{"formula": "orthorhombic Ba2Ga3Sn", "sg": "Pmm2, no. 25", "case": "zinc substituting for tin (Zn_Sn), site fraction 1/4", "xc": "HSE06", "substitution energy [eV]": 1.02}
{"formula": "orthorhombic Cu3SbS4", "sg": "Pmn21, no. 31", "case": "fluorine substituting for sulfur (F_S) (site 3 of 3), site fraction 1/16", "xc": "SevenNet-l3i5 (machine-learned potential)", "substitution energy [eV]": -1.93}
{"formula": "Mo2SSe2Te", "case": "phosphorus substituting for selenium (P_Se) (site 2 of 2) in a sheet, site fraction 1/12", "xc": "LDA", "remark": "doubtful: it includes the strain energy of another functional's geometry", "substitution energy [eV]": 1.44}
{"formula": "trigonal AuSb4Te7", "sg": "P-3m1, no. 164", "case": "tin substituting for antimony (Sn_Sb) (site 2 of 2), site fraction 1/12", "xc": "vdW-DF2", "remark": "doubtful: the cells may differ in a second way, such as a distortion that only some of them made, so their differences needn't come from the stated change", "substitution energy [eV]": -0.45}
{"formula": "monoclinic Sc4PAsSb2", "sg": "P2/m, no. 10", "case": "tin substituting for arsenic (Sn_As), site fraction 1/4", "xc": "r2SCAN", "substitution energy [eV]": 2.52}
{"formula": "orthorhombic Zr3Ga5", "sg": "Cmcm, no. 63", "case": "titanium substituting for zirconium (Ti_Zr) (9-fold site), site fraction 1/12", "xc": "r²SCAN+SOC", "remark": "doubtful: it includes the strain energy of another functional's geometry", "substitution energy [eV]": 0.50}
{"formula": "TaNbCN", "sg": "P3m1", "case": "P substituting for C, 1 in 9", "xc": "r2SCAN", "substitution energy [eV]": 0.47}
{"formula": "orthorhombic Hf2NiSi3", "sg": "Fmmm, no. 69", "case": "tin substituting for silicon (Sn_Si) (site 1 of 2), site fraction 1/18", "xc": "r2SCAN", "substitution energy [eV]": 2.29}
{"formula": "hexagonal NbMo3S2Se6", "sg": "P-6m2, no. 187", "case": "iodine substituting for selenium (I_Se) (site 3 of 3), site fraction 1/18", "xc": "r²SCAN+D3(BJ)", "substitution energy [eV]": 1.60}
{"formula": "orthorhombic HfCoSi", "sg": "Pnma, no. 62", "case": "bismuth substituting for cobalt (Bi_Co), site fraction 1/8", "xc": "PBEsol", "substitution energy [eV]": 4.18}
{"formula": "rhombohedral Hf2PtNiSi2", "sg": "R3m, no. 160", "case": "gold substituting for platinum (Au_Pt), site fraction 1/4", "xc": "PET-OMat-S (machine-learned potential)", "substitution energy [eV]": 1.78}
{"formula": "AgBC4N4", "sg": "P-43m", "case": "As substituting for N, 1 in 16", "xc": "r2SCAN", "substitution energy [eV]": 2.20}
{"formula": "Cu2ZnSiS2Te2", "sg": "Fmm2", "case": "Cl substituting for S, 1 in 8", "xc": "PBEsol", "remark": "doubtful", "substitution energy [eV]": 0.80}
{"formula": "monoclinic PNO", "sg": "Cc, no. 9", "case": "sulfur substituting for oxygen (S_O), site fraction 1/12", "xc": "PBEsol", "substitution energy [eV]": 3.57}
{"formula": "monoclinic SrMg2Ag9", "sg": "C2/m, no. 12", "case": "cadmium substituting for silver (Cd_Ag) (site 1 of 3), site fraction 1/27", "xc": "HSE06", "remark": "doubtful: it includes the strain energy of another functional's geometry", "substitution energy [eV]": -0.11}
{"formula": "cubic ZnAl5S8", "sg": "F-43m, no. 216", "case": "selenium substituting for sulfur (Se_S) (next to 3 Al and 1 Zn), site fraction 1/32", "xc": "HSE06", "substitution energy [eV]": 0.53}
{"formula": "stannite-type Cu2ZnSiTe4", "case": "ruthenium substituting for zinc (Ru_Zn), site fraction 1/5", "xc": "r²SCAN+D3(BJ)-ATM", "remark": "doubtful", "substitution energy [eV]": 2.12}
{"formula": "chalcopyrite AgGaTe2", "case": "mercury substituting for gallium (Hg_Ga), site fraction 1/8", "xc": "r²SCAN+SOC", "remark": "doubtful: it includes the strain energy of another functional's geometry", "substitution energy [eV]": 0.93}
{"formula": "trigonal Sr2TeI2", "sg": "P-3m1, no. 164", "case": "selenium substituting for tellurium (Se_Te), site fraction 1/7", "xc": "rVV10", "substitution energy [eV]": -0.57}
{"formula": "SrAg2SnS3Se", "sg": "P1", "case": "Bi substituting for Sn, 1 in 4", "xc": "r²SCAN+D3(BJ)-ATM", "remark": "doubtful: it includes the strain energy of another functional's geometry", "substitution energy [eV]": 1.45}
{"formula": "orthorhombic Ta5Si3", "sg": "Fmmm, no. 69", "case": "antimony substituting for tantalum (Sb_Ta) (4-fold site), site fraction 1/20", "xc": "MS0", "remark": "doubtful: it includes the strain energy of another functional's geometry", "substitution energy [eV]": 4.74}
{"formula": "stannite-type Cu2ZnSnSe4", "case": "scandium substituting for copper (Sc_Cu), site fraction 1/10", "xc": "SevenNet-0 (machine-learned potential)", "substitution energy [eV]": -2.35}
{"formula": "monoclinic LiGaSi2O6", "sg": "C2/c, no. 15", "case": "bismuth substituting for silicon (Bi_Si), site fraction 1/8", "xc": "PBEsol", "substitution energy [eV]": 7.55}
{"formula": "KH2CoPO5", "sg": "Pmn21", "case": "Ge substituting for P, 1 in 4", "xc": "r2SCAN", "remark": "doubtful", "substitution energy [eV]": 3.92}
{"formula": "orthorhombic SnTe", "sg": "Pnma, no. 62", "case": "lead substituting for tin (Pb_Sn), site fraction 1/16", "xc": "r²SCAN+rVV10", "substitution energy [eV]": -0.33}
{"formula": "monoclinic SrCa2LaIr", "sg": "P2/m, no. 10", "case": "platinum substituting for iridium (Pt_Ir), site fraction 1/6", "xc": "BEEF-vdW", "remark": "doubtful: it includes the strain energy of another functional's geometry", "substitution energy [eV]": -0.97}
{"formula": "orthorhombic Ga4NP2Sb", "sg": "Pmm2, no. 25", "case": "tellurium substituting for antimony (Te_Sb), site fraction 1/4", "xc": "r2SCAN", "substitution energy [eV]": -0.29}
{"formula": "pyrochlore La2Sn2O7", "case": "sodium substituting for tin (Na_Sn), site fraction 1/8", "xc": "PBEsol", "substitution energy [eV]": 7.00}
{"formula": "orthorhombic NbTi5Si6", "sg": "Immm, no. 71", "case": "germanium substituting for silicon (Ge_Si) (site 1 of 3), site fraction 1/12", "xc": "PBEsol", "substitution energy [eV]": 0.24}
{"formula": "SnSi3CGe3", "sg": "Pmm2", "case": "N substituting for C, 1 in 4", "xc": "LDA", "remark": "doubtful: it includes the strain energy of another functional's geometry", "substitution energy [eV]": -2.26}
{"formula": "2H beta-GaSe", "case": "niobium substituting for gallium (Nb_Ga), site fraction 1/16", "xc": "rev-vdW-DF2", "substitution energy [eV]": 2.18}
{"formula": "monoclinic In3Ga3P5As", "sg": "Pm, no. 6", "case": "tin substituting for gallium (Sn_Ga) (site 1 of 3), site fraction 1/6", "xc": "LDA", "remark": "doubtful: it includes the strain energy of another functional's geometry", "substitution energy [eV]": 1.13}